compound; space group; case; theory; largest host-atom relaxation distance [Å]
TaNb2N3; P-6m2; neutral C interstitial, 24-atom cell; DFT-PBEsol; 0.700